Simulation summary

[r²SCAN+rVV10 with HSE06 band edges] cubic HfO₂(111) on top of cubic Rb₂TeCl₆(111): valence offset (film less substrate) = -0.41 eV, conduction offset (film less substrate) = 1.95 eV
[r²SCAN+rVV10 with HSE06 band edges] orthorhombic YF₃(010) on top of cubic YNiBi(110): valence offset (film less substrate) = -7.13 eV, conduction offset (film less substrate) = 2.96 eV
[r²SCAN+rVV10 with HSE06 band edges] trigonal HfS₂(0001) on top of hexagonal LiO(0001): valence offset (film less substrate) = -0.37 eV, conduction offset (film less substrate) = -2.88 eV
[r²SCAN+rVV10 with HSE06 band edges] cubic CuI(110) on top of SiC(110) (F4̄3m): valence offset (film less substrate) = 0.53 eV, conduction offset (film less substrate) = 0.87 eV